Relaxed structures from a DFT study of vanadium (V, which isn't a vacancy) on Al's site in LaAlO3 (R-3c)

They can include metastable forms and reference structures, such as a clean host or a free molecule. Learned potentials proposed many of the starting structures, and made any amorphous part.

A periodic cell (Al31La32O96V, charge +1, net moment 1 μB), relaxed in HSE06:
160
Lattice="0 0 -13.1112 0 -12.3987 4.3704 -10.7376 6.1994 4.3704" pbc="T T T"
La -0.007 -3.145 -11.99
O -1.227 -2.165 -9.862
O -1.237 -7.124 -9.813
La -2.686 -4.656 -9.827
O -0.16 -4.648 -9.838
O -3.916 -2.492 -9.805
La -5.373 0.001 -9.828
O -2.858 -0.007 -9.83
O -6.607 2.182 -9.809
Al -2.683 1.545 -8.745
Al -8.053 1.553 -8.739
O -1.455 -3.72 -7.676
O -4.132 0.934 -7.667
O -1.442 -8.705 -7.641
O -2.515 -6.211 -7.641
La -0.001 -6.198 -7.644
O -4.137 -4.038 -7.621
O -5.2 -1.551 -7.648
La -2.691 -1.553 -7.644
O -6.816 0.614 -7.634
O -1.447 0.614 -7.632
O -7.882 3.094 -7.637
La -5.365 3.096 -7.642
O -9.516 5.23 -7.599
Al -2.68 -4.652 -6.554
Al -5.368 0 -6.557
Al 0 0 -6.556
Al -0.002 -9.282 -6.545
Al -8.037 4.637 -6.541
O -1.226 -10.249 -5.461
O -3.916 -9.923 -5.491
La -8.006 -7.769 -5.472
O -5.519 -7.747 -5.468
La -2.686 -7.745 -5.459
O -0.17 -7.749 -5.466
O -6.583 -5.261 -5.495
O -1.223 -5.262 -5.489
O -8.217 -3.107 -5.464
La -5.357 -3.094 -5.471
O -2.841 -3.097 -5.459
O -9.293 -0.629 -5.486
O -3.919 -0.618 -5.481
La -8.047 1.542 -5.458
O -5.537 1.552 -5.467
La -2.687 1.552 -5.47
O -9.242 -5.597 -5.437
O -3.904 -5.58 -5.429
O -6.605 -0.931 -5.443
O -1.231 -0.927 -5.436
O -9.274 3.709 -5.424
La -10.733 6.185 -5.416
Al -5.36 -6.198 -4.372
Al 0 -6.2 -4.371
Al -8.055 -1.554 -4.373
Al -2.683 -1.547 -4.366
Al -10.736 3.095 -4.365
Al -5.369 3.099 -4.371
O -2.513 -9.298 -3.289
La -0.002 -9.298 -3.275
O -4.137 -7.131 -3.251
O -6.826 -6.82 -3.311
O -1.456 -6.81 -3.308
O -10.563 -4.686 -3.298
La -8.002 -4.638 -3.272
O -5.214 -4.65 -3.276
La -2.688 -4.65 -3.282
O -6.817 -2.478 -3.256
O -9.51 -2.187 -3.308
O -4.131 -2.169 -3.295
O -7.896 -0.005 -3.279
La -5.381 0 -3.285
O -2.517 0.002 -3.271
O -4.148 2.161 -3.258
O -6.828 2.482 -3.302
O -10.574 4.649 -3.276
La -8.05 4.647 -3.272
O -1.447 -2.473 -3.239
O -9.513 2.162 -3.244
Al -2.681 -7.747 -2.189
Al -5.369 -3.1 -2.186
Al -8.057 1.547 -2.182
O -0.163 -10.849 -1.096
O -3.909 -8.682 -1.07
O -6.589 -8.361 -1.113
O -1.224 -8.362 -1.128
O -8.22 -6.202 -1.101
La -5.356 -6.2 -1.087
O -2.841 -6.195 -1.093
La 0.001 -6.201 -1.098
O -6.606 -4.031 -1.077
O -1.227 -4.013 -1.064
O -9.29 -3.727 -1.133
O -3.92 -3.722 -1.115
La -8.049 -1.55 -1.09
O -5.523 -1.55 -1.095
La -2.736 -1.562 -1.1
O -0.174 -1.514 -1.074
O -9.281 0.61 -1.064
O -3.911 0.62 -1.061
O -6.6 0.931 -1.121
La -10.736 3.098 -1.097
O -8.224 3.098 -1.083
Al -0.001 -9.295 -0.007
Al -8.054 -4.653 -0.005
Al -2.683 -4.646 0.001
Al -5.377 -0.002 0
V 0 0 -0.001
La -0.005 -12.385 1.044
O -1.463 -9.909 1.052
O -5.2 -7.752 1.095
La -2.69 -7.742 1.086
O -6.818 -5.582 1.109
O -1.444 -5.571 1.114
O -9.506 -5.273 1.064
O -4.132 -5.269 1.071
O -7.896 -3.103 1.088
La -5.38 -3.106 1.099
O -2.52 -3.093 1.092
O -9.514 -0.938 1.117
O -4.154 -0.939 1.123
O -6.834 -0.62 1.057
O -1.496 -0.603 1.065
O -10.567 1.55 1.094
La -8.051 1.546 1.087
O -5.218 1.547 1.096
La -2.731 1.569 1.101
O -6.821 3.723 1.119
O -9.511 4.049 1.089
Al -2.7 -10.837 2.169
Al -5.369 -6.2 2.185
Al 0 -6.2 2.184
Al -2.704 -1.559 2.198
Al -8.057 -1.548 2.182
Al -10.736 3.083 2.173
Al -5.369 3.099 2.184
O -1.221 -11.43 3.227
O -6.6 -2.162 3.249
La -5.372 -9.296 3.271
O -2.855 -9.294 3.265
O -6.605 -7.134 3.295
O -9.29 -6.814 3.26
O -3.921 -6.814 3.262
La -8.046 -4.647 3.272
O -5.537 -4.649 3.276
O -9.282 -2.48 3.305
O -8.222 0.011 3.269
O -9.295 2.505 3.269
Al -2.685 -7.753 4.368
Al -8.054 -7.745 4.373
Al -5.369 -3.1 4.37
O -4.13 -8.382 5.437
O -6.821 -3.708 5.433
O -9.5 0.925 5.441
O -7.88 -6.193 5.459
La -5.364 -6.201 5.457
O -9.51 -4.035 5.49
O -10.577 -1.552 5.466
La -8.051 -1.544 5.455
Al -8.033 -4.641 6.541
La -10.73 -3.055 7.618

A periodic cell (Al31La32O96V, net moment 2 μB), relaxed in HSE06:
160
Lattice="0 0 -13.1112 0 -12.3987 4.3704 -10.7376 6.1994 4.3704" pbc="T T T"
La -0.001 -9.278 -9.833
O -1.25 -7.126 -9.83
La -2.681 -4.651 -9.834
O -0.181 -4.644 -9.843
O -3.928 -2.498 -9.826
O -1.24 -2.156 -9.837
O -2.891 -0.003 -9.818
O -6.618 2.173 -9.83
La -8.024 4.628 -9.841
Al -8.049 1.545 -8.74
Al -2.687 1.549 -8.738
O -1.438 -8.69 -7.657
O -4.127 -4.051 -7.651
O -1.441 -3.718 -7.661
O -6.801 0.593 -7.66
O -1.433 0.611 -7.652
O -2.498 -6.206 -7.638
La -0.002 -6.194 -7.645
O -5.17 -1.556 -7.641
La -2.682 -1.549 -7.648
O -4.12 0.94 -7.641
O -7.843 3.073 -7.626
O -9.459 5.187 -7.628
Al -2.684 -4.649 -6.557
Al -5.368 -0.001 -6.556
Al 0 0 -6.556
Al -8.037 4.636 -6.546
La -0.002 -12.394 -5.459
O -1.253 -10.233 -5.459
O -3.934 -9.911 -5.463
O -5.544 -7.745 -5.472
La -2.687 -7.747 -5.46
O -0.201 -7.739 -5.468
O -9.229 -5.602 -5.489
O -6.587 -5.25 -5.476
O -1.241 -5.248 -5.463
O -8.243 -3.099 -5.462
La -5.363 -3.095 -5.468
O -2.877 -3.089 -5.483
O -6.617 -0.937 -5.463
O -1.248 -0.928 -5.459
O -9.303 -0.613 -5.463
O -3.935 -0.604 -5.454
La -8.053 1.545 -5.46
La -2.681 1.549 -5.463
O -5.567 1.555 -5.472
O -3.917 -5.584 -5.45
O -9.282 3.706 -5.436
Al -5.362 -6.198 -4.372
Al 0 -6.2 -4.371
Al -2.683 -1.552 -4.372
Al -8.053 -1.548 -4.369
Al -10.735 3.1 -4.371
Al -5.369 3.099 -4.371
La -5.361 -9.302 -3.272
O -2.498 -9.301 -3.275
La -0.001 -9.303 -3.277
O -4.121 -7.141 -3.277
O -6.802 -6.818 -3.29
O -1.441 -6.808 -3.283
O -5.187 -4.655 -3.269
La -2.687 -4.653 -3.281
La -8.034 -4.647 -3.279
O -6.803 -2.489 -3.28
O -1.437 -2.514 -3.305
O -4.119 -2.171 -3.282
O -9.486 -2.141 -3.269
O -7.858 0.003 -3.28
La -5.371 -0.005 -3.28
O -2.493 -0.012 -3.265
O -4.133 2.146 -3.285
O -9.498 2.154 -3.27
O -6.811 2.492 -3.283
O -10.555 4.645 -3.271
La -8.056 4.65 -3.279
O -10.517 -4.605 -3.232
Al -2.683 -7.75 -2.186
Al -10.734 -3.08 -2.172
Al -5.368 -3.1 -2.186
Al -0.003 -3.12 -2.199
Al -8.054 1.55 -2.186
O -0.182 -10.845 -1.101
O -3.926 -8.692 -1.089
O -1.24 -8.354 -1.102
O -6.605 -8.346 -1.087
O -8.244 -6.188 -1.106
La -5.366 -6.195 -1.091
O -2.879 -6.203 -1.092
O -1.251 -4.059 -1.103
O -6.618 -4.029 -1.09
O -9.3 -3.686 -1.066
O -3.934 -3.711 -1.092
La -2.703 -1.553 -1.093
O -0.22 -1.595 -1.139
La -8.05 -1.547 -1.091
O -5.55 -1.545 -1.102
O -9.296 0.608 -1.089
O -3.935 0.618 -1.081
O -6.616 0.941 -1.095
La -10.736 3.103 -1.095
O -8.239 3.101 -1.097
La -5.376 3.102 -1.099
Al -0.002 -9.3 -0.001
Al -2.684 -4.652 -0.002
Al -8.053 -4.648 0.001
Al -5.375 -0.002 0.001
V 0 0 -0.001
O -1.455 -9.905 1.065
O -5.17 -7.755 1.1
La -2.684 -7.745 1.088
O -6.803 -5.596 1.083
O -1.434 -5.587 1.091
O -9.489 -5.272 1.087
O -4.12 -5.263 1.091
O -7.86 -3.111 1.112
La -5.374 -3.104 1.096
O -2.494 -3.101 1.091
O -9.496 -0.952 1.091
O -4.15 -0.95 1.105
O -6.82 -0.616 1.078
O -1.508 -0.598 1.117
O -10.536 1.539 1.096
La -8.05 1.547 1.088
O -5.193 1.545 1.101
O -6.803 3.711 1.091
O -9.484 4.033 1.087
La -10.734 6.194 1.087
Al -2.7 -10.836 2.174
Al -5.369 -6.199 2.184
Al 0 -6.2 2.185
Al -8.053 -1.551 2.185
Al -2.703 -1.553 2.196
Al -5.368 3.099 2.185
O -1.279 -11.387 3.257
O -2.894 -9.273 3.254
O -6.617 -7.14 3.27
O -9.304 -6.811 3.28
O -3.936 -6.793 3.289
La -8.055 -4.65 3.276
O -5.567 -4.644 3.269
O -9.296 -2.482 3.289
O -6.61 -2.149 3.279
La -10.735 -0.006 3.273
O -8.239 0.006 3.266
La -5.374 0.001 3.282
O -9.299 2.49 3.286
Al -8.05 -7.749 4.366
Al -2.688 -7.744 4.368
Al -5.368 -3.1 4.37
O -7.846 -6.197 5.446
La -2.712 -10.828 5.469
O -4.119 -8.373 5.458
La -5.362 -6.201 5.458
O -9.497 -4.044 5.465
O -6.81 -3.702 5.455
O -10.556 -1.556 5.472
La -8.056 -1.549 5.462
O -9.487 0.926 5.458
La -10.736 3.078 5.461
Al -8.034 -4.647 6.543
